At the RPBE//rev-vdW-DF2 level, SiCl2N(C(CH3)(NCH(CH3)2))(CH(CH3)2)* → SiClN(C(CH3)(NCH(CH3)2))(CH(CH3)2)* + Cl* on the Co/Si-terminated CoSi2(110) surface (remark: not checked against measurements) shows a ΔrE for separately adsorbed species of -0.20 eV.
At the RPBE//rev-vdW-DF2 level, CH3NCH2(a) → CH3NCH(a) + H(a) on the Mo(111) facet (remark: not checked against measurements) shows a ΔrE for separately adsorbed species of 0.03 eV.
At the RPBE//rev-vdW-DF2 level, ligand dissociation (Al(CH3CH(CH2)CH3)3Cl* → Al(CH3CH(CH2)CH3)2Cl* + CH3CH(CH2)CH3*) on the Al/Ni termination of NiAl(110) (remark: this method puts whole depositions too far uphill) shows a ΔrE for separately adsorbed species of -0.46 eV.
According to r²SCAN+rVV10//rev-vdW-DF2, H atom transfer from adsorbed CH3CCH3 to the Al-terminated Al3Ti(110) surface, leaving CH3CCH2* (remark: not checked against measurements) has a ΔrE for separately adsorbed species of 0.30 eV.
At the optB88-vdW//rev-vdW-DF2 level, MoNBr3* → MoNBr2* + Br* on the Mo/N-terminated β-Mo2N(001) surface (remark: this method puts whole depositions too far uphill) shows a ΔrE for separately adsorbed species of -0.04 eV.
At the rev-vdW-DF2 level, the elementary step cyclo[CH(O)CHCH2CHCHCH]* + O* -> cyclo[CH(O)CHCHCHCHCH]* + OH* on the Ir(111) surface (remark: not checked against measurements) shows a ΔrE for separately adsorbed species of -0.03 eV.
According to rev-vdW-DF2, the reaction Al(CH3)2Cl2* → Al(CH3)2Cl* + Cl* on Al/Ir-terminated IrAl(110) (remark: this method puts whole depositions too far uphill) has a ΔrE for separately adsorbed species of -0.57 eV.
According to HSE06-D3(BJ)//r²SCAN+rVV10, the reaction N-H* + Mo(cht)(CO)3 → N-Mo(CO)3(cht·H)* (Mo(cht)(CO)3 = tricarbonyl(cycloheptatriene)molybdenum) on AlN(0001) with 0.75 ML NH2 + 0.25 ML NH3 on the surface Al atoms (surface cell area 1.00 nm²) (remark: not checked against measurements; the polar slab has an unscreened field) has an energy change from isolated reactants to adsorbed products, surface annealed of 1.22 eV.
At the optB88-vdW//rev-vdW-DF2 level, the reaction SiClF2* → SiF2* + Cl* on Si-terminated NbSi2(10-12) (remark: not checked against measurements) shows a ΔrE for separately adsorbed species of -0.24 eV.
At the optB88-vdW//r²SCAN+rVV10 level, the reaction O-H* + RuO4 → O-RuO3(OH)* at a full inhibitor layer of octylphosphonic acid (bound by OctPO3H2 + OH* → PC8H18O3* + H2O; 4.1 per nm²), less one molecule per cell, on amorphous SiO2 surface with an OH density of 4.1 nm⁻² (surface cell area 1.45 nm²) (remark: not checked against measurements; one patch of a glass that a learned potential made; the reference layer relaxed to a lower form; the slab has a lower form) shows an E(adsorbed products) − E(separated reactants) of 0.68 eV.
According to HSE06-D3(BJ)//r²SCAN+rVV10, the ligand transfer O* + CCl4 → O-CCl3* + Cl*, which hands Cl to a top Zn atom (originally bonded to 3 O) on bare wurtzite ZnO(10-10) (1.34 nm² cell) (remark: not checked against measurements; other bonds change too) has an E(product) − E(separated reactants) of -3.40 eV.
According to ωB97M-V//r²SCAN+rVV10, the etch step F2(g) → 2 F (together on 1 Hf) (F2 breaking its F-F bond) on bare a-HfO2 (1.19 nm² supercell) (remark: not checked against measurements; one patch of a glass that a learned potential made) has an E(product) − E(separated reactants) of -3.65 eV.
At the rev-vdW-DF2 level, the reaction AlH(N(CH3)2)* → Al(N(CH3)2)* + H* on Al-terminated θ-CuAl2(001) (remark: this method puts whole depositions too far uphill) shows a ΔrE for separately adsorbed species of 0.46 eV.
According to rev-vdW-DF2, breakdown of CCCHCHC(C)CC already adsorbed on ruthenium (10-15) into CHCHCC* and CCCC* (remark: not checked against measurements) has a ΔrE for separately adsorbed species of 0.18 eV.
According to optB88-vdW//r²SCAN+rVV10, the reaction [C5H7O2]* + MoCl5 → Cl* + [C5H7O2]MoCl4* at a full inhibitor layer of acetylacetone (enol) (bound by Hacac + OH* → C5H7O2* + H2O; 2.0 per nm²) on amorphous TiO2 surface with an OH density of 4.1 nm⁻² (surface cell area 1.46 nm²) (remark: not checked against measurements; in the adsorbed product the ligand only bridges to the surface; one patch of a glass that a learned potential made) has an E(adsorbed products) − E(separated reactants) of -1.17 eV.
According to rev-vdW-DF2, CHNH* → HCN* + H* on the N-terminated ε-TaN(10-11) surface (remark: not checked against measurements) has a ΔrE for separately adsorbed species of -0.45 eV.
At the RPBE//rev-vdW-DF2 level, O atom transfer from adsorbed HCHO to the Al-terminated RuAl(100) surface, leaving CH2* (remark: not checked against measurements) shows a ΔrE for separately adsorbed species of -0.44 eV.
At the RPBE//rev-vdW-DF2 level, *CH3Br → *CH3 + *Br on C54-TiSi2(111) (Si-terminated) (remark: not checked against measurements) shows a ΔrE for separately adsorbed species of -1.20 eV.
At the optB88-vdW//r²SCAN+rVV10 level, the reaction APTES → C9H22NO3Si* + H* (by C-H scission, with the H going to the surface's N; APTES = (3-aminopropyl)triethoxysilane) on TiN (100), bare (surface cell area 1.16 nm²) (remark: not checked against measurements) shows an E(adsorbed products) − E(separated reactants) of -1.76 eV.
At the optB88-vdW//rev-vdW-DF2 level, the surface reaction CHCHCHCHCCH(a) → CHCHCH(a) + CHCCH(a) over Si-terminated PtSi(011) (axes b < a < c) (remark: not checked against measurements) shows a ΔrE for separately adsorbed species of 0.13 eV.
At the RPBE//rev-vdW-DF2 level, CH(ad) + O(ad) → C(ad) + OH(ad) on (111)-oriented Rh (remark: not checked against measurements) shows a ΔrE for separately adsorbed species of 0.67 eV.
At the RPBE//rev-vdW-DF2 level, the reaction CF* → C* + F* on Co(0001) (remark: not checked against measurements) shows a ΔrE for separately adsorbed species of 0.04 eV.
At the rev-vdW-DF2 level, AlH* dissociation to Al* and H* on the Cu(111) surface (remark: this method puts whole depositions too far uphill) shows a ΔrE for separately adsorbed species of 0.23 eV.
At the HSE06-D3(BJ)//r²SCAN+rVV10 level, the reaction PH2* → PH* + H* (decomposition of an adsorbed fragment; the group's H moves to a surface Si atom that is two bonds from its site) at two neighbouring atoms of a step's edge (Si-PH2 and bare Si) on bilayer-stepped 4H-SiC(000-1), otherwise H-saturated (2.62 nm² supercell) (remark: not checked against measurements) shows a reaction energy (ΔE_rxn) of -0.32 eV.